Computed values

Ge2Si3Se5 (C222); r2SCAN+rVV10; mean atomic volume 26 Å³ per atom